Within GLLB-SC, CO₂-III is found to have a me* of 0.76 m_0.

Within LDA, rhombohedral Pb₃Sn₂O₇ [R3̄c, no. 167] is found to have a me* of 1.21 m_0.

Within GFN1-xTB (tight binding), W2S3Se [Cm] (+2.4% biaxial strain in the (100) plane, other dimensions held) (remark: doubtful: it relaxed to a cell whose proportions differ from the given one's by over 8%) is found to have a me* of 0.58 m_0.

Within LDA, trigonal HfMo₂S₈ [P3̄m1, no. 164] is found to have a me* of 0.77 m_0.

cubic Ag₃SO₄F [P4̄3m, no. 215] was studied in PBEsol, where its me* equals 0.41 m_0.

Within PBEsol, orthorhombic ordered Ba₀.₂₅Sr₀.₅Ca₀.₂₅S [Cmmm, no. 65] (remark: doubtful) is found to have a me* of 0.41 m_0.

Within r²SCAN+D4, orthorhombic C₂N₂Se₃ [Pnma, no. 62] (at 3 GPa) is found to have a me* of 0.61 m_0.

rhombohedral ordered Sn₀.₅Ge₀.₅Sc₂Se₄ [R3m, no. 160] was studied in mBJ, where its me* equals 1.08 m_0.

trigonal Ga₄AlBP₆ [P3m1, no. 156] was studied in LDA, where its me* equals 0.25 m_0.

Within TM, rhombohedral Li₂TeBr₆ [R3̄, no. 148] (remark: doubtful) is found to have a me* of 1.18 m_0.

Ba3As2Bi [P-62m] was studied in rMS-RPBEl, where its me* equals 0.38 m_0.

A two-dimensional crystal of ordered SnSe₀.₅Te₀.₅ (-1% in-plane biaxial strain) was studied in LDA, where its me* equals 0.14 m_0.

monoclinic PbTiAs₂O₈ [C2/m, no. 12] (+3% equibiaxial strain in (010)) was studied in vdW-DF2, where its me* equals 1.21 m_0.

rhombohedral Rb₄BeAsP [R3m, no. 160] was studied in PBEsol, where its me* equals 0.27 m_0.

monoclinic ordered Rb₀.₅Li₀.₅HBrCl [C2, no. 5] was studied in LDA, where its me* equals 0.38 m_0.

Within r²SCAN+D3(BJ), monoclinic C₂N₂O₆S₂ [C2/c, no. 15] (at 3 GPa) is found to have a me* of 3.06 m_0.

CaIrO3-type Ga₂O₃ was studied in r2SCAN, where its me* equals 0.22 m_0. As measured, Ga2O3 (β, C2/m) has an electron mass of 0.284 m_e (single crystal, 300 K, isotropic, no detectable anisotropy, n-type, optical Hall effect).

Within PBEsol+D3(BJ), Al4Se4BrClI2 [P1] (remark: doubtful) is found to have a me* of 0.44 m_0.

Within optB88-vdW, rhombohedral SiCl₃ [R3̄, no. 148] (remark: doubtful) is found to have a me* of 1.61 m_0.

trigonal AuScSe₂ [P3m1, no. 156] was studied in PBEsol+U, where its me* equals 0.17 m_0.

LiCa2AgCl6 [R3] was studied in AM05, where its me* equals 0.53 m_0.

orthorhombic GaNbO₄ [Pnc2, no. 30] was studied in LDA (remark: doubtful), where its me* equals 1.37 m_0.

Within r²SCAN+D3(BJ), orthorhombic C₂N₂S₂Se [Pnma, no. 62] is found to have a me* of 0.78 m_0.

Within r2SCAN, orthorhombic ordered Mg₀.₂Cd₀.₂Zn₀.₆Se [Imm2, no. 44] is found to have a me* of 0.14 m_0.

Within PBEsol, monoclinic Cs₂MgI₄ [P2₁/m, no. 11] is found to have a me* of 0.32 m_0.

half-Heusler TiNiGe [F-43m] (+0.8% uniaxial strain along [111]) was studied in r2SCAN, where its me* equals 0.95 m_0.

monoclinic PbHgS₂ [P2₁/m, no. 11] was studied in GLLB-SC, where its me* equals 0.20 m_0.

trigonal SrAlGeH [P3m1, no. 156] (-1% equibiaxial strain in (101̄0)) was studied in r2SCAN, where its me* equals 0.27 m_0.

Within r2SCAN, Cs2PdHg2Cl8 [C2/m] (on the lattice of Rb2PdHg2Cl8) (remark: doubtful) is found to have a me* of 2.08 m_0.

BaFCl [P4/nmm] was studied in TPSS, where its me* equals 0.55 m_0.

perovskite LaLuO₃ was studied in r2SCAN, where its me* equals 2.15 m_0.

cubic MgBe₃Se₄ [P4̄3m, no. 215] (+1.5% equibiaxial strain in (001)) was studied in rSCAN, where its me* equals 0.42 m_0.